Simulation summary

With PET-OMAD-S (machine-learned potential), we obtain for ScWN3 in P21/m a G_Hill of 56.74 GPa, a Young's modulus E in the Hill approximation of 149.2 GPa, a Poisson's ratio ν_H in the Hill approximation of 0.314, a longitudinal sound velocity v_l (polycrystalline) of 5.663 km/s, a polycrystalline shear wave velocity of 2.947 km/s and an elastic-constant Debye temperature T_D of 409.6 K.
With MEAM (force field), we obtain for D022 VPt3 in I4/mmm (remark: without LO-TO splitting) a maximum zone-center phonon frequency (no LO-TO splitting) of 289 cm⁻¹.
Calculations on Pb4SSe2Te in P2/m (-1.6% biaxial strain in the (001) plane) with BEEF-vdW yield an energy relative to the unstrained structure of 3.396 meV per atom and an average of the two in-plane principal stresses (tension taken as positive) of -1.071 GPa.
With DFT-PBEsol, we obtain for MgSnF6 in Fm-3m a formation energy of -2.92 eV per atom.
Calculations on beta-Ge3N4 in P63/m with B3LYP+SOC yield a calculated E_g^dir of 4.030 eV.
With hybrid DFT (HSE06), we obtain for V3As in Pm-3n (on the lattice of V3P) a softest optical mode frequency at q = 0 (negative if unstable) of 154.4 cm⁻¹.
Calculations on HfTaF6 in Fm-3m with DFT (LDA) (remark: doubtful: a missing or small moment may come from starting with too little spin, or none) yield a softest optical mode frequency at q = 0 (negative if unstable) of 90.49 cm⁻¹.
With PET-MAD-S 1.6 (machine-learned potential), we obtain for SrRu2O6 in P-31m a cell volume per atom of 13.6 Å3/atom.
With hybrid DFT (HSE06), we obtain for anti-ThCr2Si2-type La2BiO2 (+1.12% [001]/[100] shear strain) an average DOS within approximately ±0.2 eV of the Fermi level of 0.126 states/eV per atom, an energy relative to the unstrained structure of 0.205 meV per atom and a shear stress of 0.249 GPa.
Calculations on TiCo2In in Fm-3m (with the lattice vectors of HfCo2In) with DFT (LDA) yield a magnetization M of 0.24 μB/atom.
With DFT (r2SCAN), we obtain for ZnCd3S2Te2 in Fmm2 an electron band mass of 0.12 m₀.
With DFT (LDA), we obtain for Ge2SiC in Pmm2 (+3% biaxial strain in the (001) plane) an average DOS within approximately ±0.2 eV of the Fermi level of 0.217 states/eV per atom and a Fermi velocity averaged over the Fermi surface of 8.519 10⁵ m/s.